Task: estimate the r²SCAN result for Cd-substituted wurtzite ZnO (8.33% cation-site substitution) (film orientation (0001), -3% biaxial strain, Zn₄₄Cd₄O₄₈ simulation cell, one quasi-random structure) (remark: not checked against measurements).
Answer: a 3.169 Å and c-axis lattice constant 5.411 Å